According to LDA on r²SCAN+rVV10 geometries, an isolated slab with 5 metal-atom layers built from bulk ferroelectric Pca21 Hf0.5Zr0.5O2 in the (111) orientation (polar axis c, Hf and Zr in alternate planes, at -1.5% biaxial strain, with 1 × (OH⁻ added on the positive face and H⁺ added on the negative face) per 44 Å² cell) (remark: not checked against measurements) has a surface energy σ (mean of both faces, relative to the equally strained crystal and free H2O at 0 K) of 1.0 J/m², an energy relative to the bulk monoclinic (P21/c) phase without strain and free H2O at 0 K of 327.7 meV per cation, a bulk energy difference ΔE (equally strained parent crystal minus unstrained monoclinic P21/c) of 40.3 meV per cation and a ΔE per surface charge pair added by H2O uptake, vs. the bare slab (negative if favorable) of -2.791 eV. According to LDA on r²SCAN+rVV10 geometries, an isolated slab with 2 metal-atom layers built from bulk ferroelectric Pca21 ZrO2 in the (100) orientation (polar axis c, with 2 × (O replaced by 2 F) on each face per 26 Å² cell) (remark: not checked against measurements) has a surface energy σ (mean of both faces, relative to the crystal and free HF and H2O at 0 K) of -1.2 J/m², a total energy referenced to the monoclinic (P21/c) bulk crystal and isolated HF and H2O at T = 0 K of -891.9 meV per cation, a ΔE_bulk of the parent phase relative to the m-phase (P21/c) of 40.1 meV per cation and a vacuum-level difference ΔE_vac between the two sides (absolute value) of 0.00 eV. According to r²SCAN+rVV10, a t-HfO2 (112) slab in vacuum (P42/nmc, 8 cation layers) (indexed on a 3.6 × 3.6 × 5.2 Å cell, with 3 HCl taken up on each face per 36 Å² cell) (remark: not checked against measurements; it may have no barrier to the lower form; only metastable) has a surface energy σ (mean of both faces, relative to the crystal and free HCl at 0 K) of -0.2 J/m², an energy above the monoclinic bulk (space group P21/c), with HCl referenced to the free molecule at 0 K of 74.7 meV per cation, a ΔE per adsorbed HCl with respect to the clean film (negative when adsorption is favored) of -1.721 eV and a ΔE above the lowest-energy configuration found for the same film of 99 meV per cation.